Task: estimate the r2SCAN result for Er4RuOs (C2/c).
Answer: volumetric mass density 11.17 g/cc, ΔE vs. competing phases -3 meV/atom and DOS at EF 0.54 per eV per atom

Task: estimate the r2SCAN result for CuRhZrS4 (P4122).
Answer: volumetric mass density 4.95 g/cc, ΔE vs. competing phases -20 meV/atom and cohesive energy per atom 4.92 eV atom⁻¹

Task: estimate the r²SCAN+rVV10 result for CuAlSn2P4 (I-4).
Answer: volumetric mass density 4.30 g/cc, ΔE vs. competing phases 0 meV/atom and cohesive energy per atom 3.90 eV atom⁻¹

Q: What does r2SCAN give for RbTi2W3N6 (P-6m2)?
A: The volumetric mass density is 10.39 g/cc, the cohesive energy per atom is 6.03 eV atom⁻¹ and the DOS at EF is 0.436 per eV per atom.

Task: estimate the r²SCAN+U result for Ba7Ru8O32 (P1).
Answer: volumetric mass density 4.59 g/cc, ΔE vs. competing phases 69 meV/atom and DOS at EF 0.20 per eV per atom

Task: estimate the r²SCAN+U+rVV10 result for Cu2TaO4 (P-1).
Answer: volumetric mass density 7.84 g/cc

Q: What does r2SCAN give for olivine-type Mg2SiS4?
A: The volumetric mass density is 2.44 g/cc, the ΔE vs. competing phases is -45 meV/atom and the cohesive energy per atom is 4.16 eV atom⁻¹.

Task: estimate the r2SCAN result for Nb24As17S10 (Cm).
Answer: volumetric mass density 7.01 g/cc, ΔE vs. competing phases 33 meV/atom, cohesive energy per atom 5.50 eV atom⁻¹ and DOS at EF 0.21 per eV per atom

Task: estimate the r2SCAN result for AgBiO2 (R-3m).
Answer: volumetric mass density 7.88 g/cc, ΔE vs. competing phases 102 meV/atom and cohesive energy per atom 3.47 eV atom⁻¹

Task: estimate the r²SCAN+rVV10 result for InVTe2O8 (P21/c).
Answer: volumetric mass density 5.48 g/cc, ΔE vs. competing phases -17 meV/atom and cohesive energy per atom 4.68 eV atom⁻¹
Measurements on it find a density of 5.391 g/cm³ (X-ray density).

Task: estimate the r²SCAN+U result for NiMnF4 (P21/c).
Answer: volumetric mass density 4.75 g/cc and ΔE vs. competing phases 21 meV/atom

Task: estimate the r²SCAN+U result for CuNiO2 (I41/amd).
Answer: volumetric mass density 6.82 g/cc and ΔE vs. competing phases 74 meV/atom

Q: What does r2SCAN give for Th7Zr3O20 (P-1)?
A: The volumetric mass density is 8.77 g/cc, the ΔE vs. competing phases is 47 meV/atom and the cohesive energy per atom is 7.86 eV atom⁻¹.

Task: estimate the LDA result for ScCu2Si2 (I4/mmm).
Answer: volumetric mass density 5.48 g/cc, ΔE vs. competing phases -39 meV/atom and DOS at EF 0.22 per eV per atom

Q: What does r2SCAN give for WFePt2 (Pmmn)?
A: The volumetric mass density is 18.17 g/cc, the ΔE vs. competing phases is 37 meV/atom, the cohesive energy per atom is 6.26 eV atom⁻¹ and the DOS at EF is 0.44 per eV per atom.

Q: What does r2SCAN give for BaNdCdPSe2 (Cmcm)?
A: The volumetric mass density is 5.66 g/cc and the ΔE vs. competing phases is 21 meV/atom.

Q: What does r2SCAN give for Mg4Cd3Se2S5 (I-4m2)?
A: The volumetric mass density is 3.62 g/cc, the ΔE vs. competing phases is 27 meV/atom and the cohesive energy per atom is 3.40 eV atom⁻¹.

Task: estimate the r2SCAN result for ordered LaY2Ni2CuSi5Se0.25S0.75 (Fmm2).
Answer: volumetric mass density 5.47 g/cc, ΔE vs. competing phases 37 meV/atom, cohesive energy per atom 5.28 eV atom⁻¹ and DOS at EF 0.24 per eV per atom

Task: estimate the r²SCAN+rVV10 result for Ta2Te3 (P63/mmc).
Answer: volumetric mass density 10.02 g/cc, cohesive energy per atom 5.15 eV atom⁻¹ and DOS at EF 0.367 per eV per atom

Q: What does r²SCAN+U give for CoZr4(AsO4)6 (Pc)?
A: The volumetric mass density is 3.82 g/cc and the ΔE vs. competing phases is 13 meV/atom.

Q: What does r2SCAN give for Th2Ge3Te (Ama2)?
A: The volumetric mass density is 8.77 g/cc, the cohesive energy per atom is 5.20 eV atom⁻¹ and the DOS at EF is 0.148 per eV per atom.

Task: estimate the r2SCAN result for RbTlSr2TiNb2O10 (Cc).
Answer: volumetric mass density 5.87 g/cc, ΔE vs. competing phases 0 meV/atom and cohesive energy per atom 6.00 eV atom⁻¹

Q: What does r²SCAN+rVV10 give for RbK3Lu3HfO7N (Pmn21)?
A: The volumetric mass density is 7.08 g/cc, the ΔE vs. competing phases is 26 meV/atom and the cohesive energy per atom is 5.86 eV atom⁻¹.

Q: What does PBEsol give for Ni8CuZn2Si12P (F-43m)?
A: The volumetric mass density is 5.49 g/cc, the ΔE vs. competing phases is 61 meV/atom and the DOS at EF is 0.29 per eV per atom.

Task: estimate the r2SCAN result for NaTa7Nb2W4Se2 (P4/mmm).
Answer: volumetric mass density 13.90 g/cc, ΔE vs. competing phases 66 meV/atom, cohesive energy per atom 6.95 eV atom⁻¹ and DOS at EF 0.66 per eV per atom

Task: estimate the r²SCAN+rVV10 result for Mg25SnSe27 (Cm).
Answer: volumetric mass density 3.39 g/cc, ΔE vs. competing phases 54 meV/atom and cohesive energy per atom 3.66 eV atom⁻¹

Q: What does r2SCAN give for CaThN2 (R-3m)?
A: The volumetric mass density is 7.40 g/cc, the ΔE vs. competing phases is 14 meV/atom and the cohesive energy per atom is 6.03 eV atom⁻¹.

Q: What does r²SCAN+rVV10 give for SrLaIn2As3 (P3m1)?
A: The volumetric mass density is 5.62 g/cc, the ΔE vs. competing phases is 34 meV/atom and the cohesive energy per atom is 4.00 eV atom⁻¹.

Task: estimate the r2SCAN result for GeAs (C2/c).
Answer: volumetric mass density 4.56 g/cc
In the lab, GeAs (tetragonal high-pressure phase (distorted NaCl), quenched, I4mm) shows a density of 6.1 g/cm³ (X-ray density).

Task: estimate the r2SCAN result for YSc5N6 (C2/m).
Answer: volumetric mass density 4.61 g/cc, ΔE vs. competing phases 39 meV/atom and cohesive energy per atom 6.52 eV atom⁻¹

Task: estimate the r2SCAN result for LaBiGa2O6 (Cmc21).
Answer: volumetric mass density 8.17 g/cc, ΔE vs. competing phases 49 meV/atom and cohesive energy per atom 5.18 eV atom⁻¹

Q: What does r²SCAN+rVV10 give for Cs2Au (R3m)?
A: The volumetric mass density is 4.03 g/cc, the ΔE vs. competing phases is 80 meV/atom, the cohesive energy per atom is 1.93 eV atom⁻¹ and the DOS at EF is 0.67 per eV per atom.